Calculated properties

Compound  Space group  Case  Theory  Remark  Result
Mo(HF)(NH)F5 adsorbed on Mo/N-terminated β-Mo2N(001)  -  -  optB88-vdW//rev-vdW-DF2  the same calculation in rev-vdW-DF2 missed its lab check; a bond is so stretched that an adsorbate may be little more than its pieces; some starts fell apart, so it may be short-lived  formation energy referenced to solid Mo and gas-phase HF, NH3 and H2 -5.86 eV
amorphous MoO3 with 4.1 OH per nm² (a model of molybdenum's native oxide)  -  reaction [C2H5O]* + MoCl5 → Cl* + [C2H5O]MoCl4 at a full inhibitor layer of ethanol (bound by EtOH + OH* → C2H5O* + H2O; 3.4 per nm²), 1.46 nm² cell  rev-vdW-DF2//r2SCAN+rVV10  not checked against measurements; in the adsorbed product the ligand only bridges to the surface; one patch of a glass that a learned potential made  energy of the adsorbed products relative to the separated reactants -0.87 eV
Ru–ligand bond scission in Ru(CH3C(O)CC(CH3)O)* forming Ru* and CH3C(O)CC(CH3)O* on RuAl(100) with Al termination  -  -  harmonic transition-state theory on rev-vdW-DF2  this method missed its lab check on barriers  log10 of the forward rate coefficient in s⁻¹ at 200 °C 4.9; log10 of the forward rate coefficient in s⁻¹ at 300 °C 6.3; log10 of the forward rate coefficient in s⁻¹ at 400 °C 7.3; log10 of the reverse rate constant in s⁻¹ at 300 °C, per site at unit coverages 3.4
SiBr2CH3 adsorbed on Si-terminated C49-TiSi2(021) (axes a < c < b)  -  -  rev-vdW-DF2  -  shortest Si-Si bond length at the adsorbate/surface interface 2.35 angstrom; length of the C–H bond in the adsorbed state 1.10 angstrom; length of the C–Si bond in the adsorbed state 1.87 angstrom; d_max(Si-Br) within the adsorbate 2.27 angstrom
amorphous HfO2 with 6.7 F per nm²  -  reaction Hf* + 4 F* + PMe3(g) → Hf vacancy + HfF4(PMe3)(g) at a top Hf atom (originally bonded to 5 F and 1 O), 1.19 nm² cell  RPBE//r2SCAN+rVV10  not checked against measurements; one patch of a glass that a learned potential made; the surface is metastable, as it has a lower form  net reaction energy per atom removed 0.94 eV
gas-phase dissociation HfF4(NMe3) → HfF3(NMe3) + F  -  -  PBE0-D3(BJ)//ωB97X-D3(BJ)  not checked against measurements  0 K bond dissociation energy 6.86 eV
GaPd  P213, cubic  r2SCAN structure  HSE06 + Boltzmann transport with a constant relaxation time  the same calculation in r2SCAN missed its lab check on Hall coefficients for a constant mean free path  normal Hall coefficient at 295 K (low field, negative for n-type conduction) 2.90 ×10⁻¹⁰ m³/C
Ge  Fd-3m  N on Ge's site at the intrinsic stacking fault on (111), charge 0, with its carrier, as in a heavily doped crystal  r2SCAN (VASP)  -  relaxation volume at a bulk-like site far from the fault plane -21.6 Å^3
Pt atom dissolved interstitially in amorphous Pd78Cu6Si16  -  relaxed from the largest voids, mean over sites  DFT (r2SCAN)  a learned potential made the glass  Bader effective charge of Pt at its stable site, positive for electron loss -0.64 e; V_Bader(Pt) at the energy minimum 18.2 Å^3; m_Pt at the local minimum 0.0 Bohr magnetons; shortest interatomic distance from Pt after relaxation 2.38 angstrom
chlorine-covered Si(001) with a (2×1) reconstruction  -  reaction BH3(g) + Cl* → BH2* + HCl(g) (exchange with a surface group; the two bonds swap partners) at a surface Ge atom next to Si, 2.36 nm² cell  HSE06-D3(BJ)//r2SCAN+rVV10  not checked against measurements  E(TS) − E(adsorbed reactants) 1.76 eV; barrier height measured from the separated reactants 1.42 eV; reverse barrier from the adsorbed products 1.55 eV; largest energy rise from any state to any later state along the reaction coordinate, including product desorption 1.76 eV
monoclinic P21/c Hf0.5Zr0.5O2 with 18.8% cation-site Al doping and 4.69% of O sites vacant for charge compensation  -  stress-free, one quasi-random Hf13Zr13Al6O61 cell  HSE06 on r2SCAN+rVV10 geometries  not checked against measurements  ΔE relative to the polar Pca2_1 phase -82.9 meV per formula unit
HCl(ads) on TiSi(210) (Si-term., b < c < a)  -  -  rev-vdW-DF2  -  minimum adsorbate–surface Cl–Ti distance 2.66 angstrom; length of the Cl–H bond in the adsorbed state 1.30 angstrom
gas-phase ion-pair formation e⁻ + BMeCl2 → BCl2⁺ + CH3⁻ + e⁻  -  -  PBE0-D3(BJ)//ωB97X-D3(BJ)  not checked against measurements  thermochemical reaction threshold ΔE(0 K) 11.93 eV
amorphous SiO2 with 4.1 OH per nm²  -  reaction O-H* + Hf(OtBu)4 → O-Hf(OtBu)3* + tBuOH (Hf(OtBu)4 = tetrakis(tert-butoxo)hafnium) at a full inhibitor layer of butylphosphonic acid (bound by BuPO3H2 + OH* → PC4H10O3* + H2O; 3.4 per nm²), less one molecule per cell,, 1.45 nm² cell  r2SCAN+rVV10  not checked against measurements; one patch of a glass that a learned potential made; the separated products may be too high; the slab has a lower form  net reaction energy with reactants and products at infinite separation 0.23 eV
the reaction CHCHC* → CHC* + CH* on Co/Si-terminated CoSi(100)  -  -  RPBE//rev-vdW-DF2  not checked against measurements  ΔE_rxn (species adsorbed separately) 0.78 eV
hcp Ru(11-20) with one adsorbed Ru atom per cell  -  80 Å² surface cell  r2SCAN + Boltzmann transport  this method missed its lab check  diffuse scattering fraction 1 - p (0 for specular scattering) 0.804; dρ/d(1/t) per surface in the thick-film limit, averaged over transport directions 6.19 μΩ cm nm; one surface's contribution to (ρ − ρ_0)d in a thick film with current along [0001] 3.34 μΩ cm nm; one surface's contribution to (ρ − ρ_0)d in a thick film with current along [1-100] 9.04 μΩ cm nm; σ_diff per defect 14.1 Å²; rise in ρd above the clean-surface value, normalised to one defect per nm² 1.08 μΩ cm nm
ordered Ge0.25Si0.75  P-4m2, tetragonal  interstitial fluorine (F_i), an ordered alloy, with the pure elements as reservoirs  hybrid DFT (HSE06)  a lower state may be missing; not checked against measurements  defect formation energy at mid-gap -1.78 eV; q minimizing the formation energy E_f(q) at E_F = E_g/2 above the VBM 1 e; charge-state +1 formation energy (E_F at the VB maximum) -2.25 eV; charge-state -1 formation energy (E_F at the VB maximum) -1.04 eV
the reaction SiH2F* → SiHF* + H* on Si-terminated Mo3Si(110)  -  -  harmonic transition-state theory on rev-vdW-DF2  this method missed its lab check on barriers  log10 of the forward rate coefficient in s⁻¹ at 200 °C 12.0; log10 of the forward rate coefficient in s⁻¹ at 300 °C 12.2; log10 of the forward rate coefficient in s⁻¹ at 400 °C 12.4
AlN in the flat-layer P6_3/mmc-type hexagonal structure (planarity imposed), with Ca on 25% and Ta on 12.5% of cation sites  -  stress-free, one quasi-random Al30Ca12Ta6N48 cell  r2SCAN+rVV10  -  mean Bader net atomic charge on aluminum 2.49 e; mean Bader net atomic charge on tantalum 2.52 e; mean Bader net atomic charge on calcium 1.40 e; mean Bader net atomic charge on nitrogen -2.22 e
the reaction CCC* → C2* + C* on Al/Sc-terminated Al3Sc(111)  -  -  optB88-vdW//rev-vdW-DF2  the same calculation in rev-vdW-DF2 missed its lab check  activation barrier relative to the adsorbed reactant 1.08 eV
gaseous ReBr3  -  name: rhenium tribromide  ωB97M-V//ωB97X-D3(BJ)  -  quintet-to-triplet electronic energy change 0.35 eV
InGaZnO4 in the amorphous phase  -  In atom (with a share of the trapped electrons; neighbours O at 2.05, 2.22, 2.31, 2.32 and 2.47 Å; nearest metal In at 2.84 Å; 2.14 Å from the defect) at an O vacancy (charge 0; the missing O was bonded to 3 In and 1 Zn; nearest metals In at 1.3 Å, In at 2.1 Å, Zn at 2.2 Å, In at 2.9 Å and Ga at 3.0 Å)  LAK ΔSCF on r2SCAN geometries  not checked against measurements; a learned potential made the glass  indium 3d core-level binding energy minus its mean value in the film without defects -0.26 eV
single phosphorus atom substituted into the aluminum lattice 2.4 Å beneath the (111) face  -  -  rev-vdW-DF2  this method missed its lab check on pure metals  E_subst for P replacing Al, with μ(P) = E(PH3, gas) − (3/2)E(H2, gas) and μ(Al) = E(solid Al) per atom 0.07 eV; impurity segregation energy, E(this site) − E(same site type 4.7 Å deep) -0.01 eV
erbium-doped Hf0.5Zr0.5O2 in the polar Pca2_1 phase, Er on 12.5% of cation sites with compensating V_O on 3.12% of O sites  -  stress-free, one quasi-random Hf14Zr14Er4O62 cell, single domain, axis 1 the long one and 3 along the polarization as counted from fluorite  hybrid DFT (HSE06)  not checked against measurements; functionals disagree widely  piezoelectric coefficient d33 -0.3 pm/V; thin-film piezoelectric coefficient d33,f along c, substrate-clamped -0.92 pm/V
single selenium atom on a perfect, unsupported hexagonal SiO2 double layer  -  -  rev-vdW-DF2 on r2SCAN+rVV10 geometries  barely checked against measurements  adsorption energy E_ads at the most favourable site (referenced to the free atom, positive means bound) 0.17 eV
additional copper atom in an a-C:H matrix with 36 atomic percent hydrogen  -  mean over cells' lowest sites  r2SCAN+rVV10 on r2SCAN geometries  not checked against measurements; the glass is a bond-switching model  (0/+1) level relative to the valence band maximum 0.73 eV; (-1/0) level relative to the valence band maximum 2.19 eV
(3-aminopropyl)triethoxysilane adsorbed on hydroxylated α-Al2O3(0001), with 15.3 bridging OH per nm²  -  coverage 0.73 per nm², intact  RPBE-D3//r2SCAN+rVV10  not checked against measurements  adsorption energy, negative when adsorption is favourable -1.45 eV
an isolated pair of neutral Ga and Hf atoms  -  lowest electronic state found, relative to the separate atoms  scalar-relativistic CCSD(T)  not checked against measurements; lacks spin-orbit coupling, which matters here  interaction energy ΔE_int at 1.6 Å 12.19 eV; interaction energy ΔE_int at 1.8 Å 4.843 eV; interaction energy ΔE_int at 2 Å 1.214 eV; interaction energy ΔE_int at 2.2 Å -0.643 eV; interaction energy ΔE_int at 2.4 Å -1.504 eV
indium zinc oxide (amorphous, 1 In per 3 Zn)  -  In atom (with a share of the trapped electrons; neighbours O at 2.07, 2.12, 2.15 and 2.21 Å; nearest metal Zn at 2.84 Å; 2.03 Å from the defect) at an O vacancy (charge 0; the missing O was bonded to 2 In and 2 Zn; nearest metals Zn at 1.6 Å, In at 2.0 Å, Zn at 2.2 Å, In at 2.6 Å and Zn at 2.7 Å)  DFT (r2SCAN)  not checked against measurements; a learned potential made the glass; it may ionize in a larger cell; with the core hole its sign may differ  initial-state In 1s core-level binding energy shift relative to the In average in the defect-free film 0.17 eV; initial-state In 1s core-level binding energy shift relative to the same atom in the defect-free structure 0.30 eV
amorphous AlOF  -  ligand transfer F* + TiCl4 → Cl* + TiFCl3, which hands Cl to a top Al atom (originally bonded to 4 F and 2 O), 1.39 nm² cell  HSE06-D3(BJ)//r2SCAN+rVV10  r2SCAN+rVV10 missed its lab check on barriers; a higher saddle may lie on the way; a lower path may exist; one site of one small amorphous model; the barrier may be largely the molecule's release from another site; the starting site has a lower form  forward activation barrier starting from the adsorbed reactant 1.74 eV; E_TS − E_separated reactants 0.09 eV; reverse barrier from the adsorbed products 0.74 eV
one adsorbed S atom on an Cu(111) substrate  -  -  RPBE  the same calculation in r2SCAN+rVV10 missed its lab check on barriers  activation energy for adatom hopping along the easiest direction 0.172 eV
V_O in a-In-Ga-Zn-O (In:Ga:Zn = 1:1:4)  -  156-atom sample no. 6  DD-PBE0  a learned potential made the glass; not checked against measurements; corrected for the glass's own relaxation  long-range migration barrier from the lowest-energy site, charge state +2 1.77 eV